1. reaction Mo(PhMe)* → Mo(cyclo[C(CH2)CHCHCHCHCH])* + H* on Mo(110): RPBE//rev-vdW-DF2 activation barrier from the adsorbed reactant 0.52 eV
2. reaction cyclo[C(C)CCHC(CC)CHCH]* → CCHC(CC)CHCHCC* on Ru(0001) precovered with 9.8 O per nm², 1.02 nm² cell: RPBE//rev-vdW-DF2 (remark: the layer rearranges into a higher form than its reference, and a lower one may exist) activation barrier from the adsorbed reactant 1.25 eV
3. OCH(O)NCHO* → NCHO* + HCOO* on Cu(111): optB88-vdW//rev-vdW-DF2 (remark: the same calculation in rev-vdW-DF2 missed its lab check) activation barrier from the adsorbed reactant 0.46 eV
4. the reaction O2* → 2 O* on Rh(111) precovered with 4.0 Cl per nm², 1.01 nm² cell: r2SCAN+rVV10//rev-vdW-DF2 (remark: the same calculation in rev-vdW-DF2 missed its lab check on clean surfaces' barriers; the slab's lower magnetic state isn't used) activation barrier from the adsorbed reactant 0.25 eV, reverse activation barrier from the separately adsorbed products 2.61 eV, energy of the transition state less that on the clean surface, both relative to the gas 0.32 eV
5. the reaction CH3O* → HCHO* + H* on Ir(211): optB88-vdW//rev-vdW-DF2 (remark: the same calculation in rev-vdW-DF2 missed its lab check) activation barrier from the adsorbed reactant 0.53 eV